r²SCAN run on Al2 Mg1 Sr1 Zn2 (No. 164) finished: resistivity times mean free path, ρλ (along c) = 19.22 10⁻¹⁶ Ω m²
PBEsol run on Ga2 La1 Mg1 Ni2 (No. 164), external pressure of 9 GPa finished: volume = 16.2 Å³/atom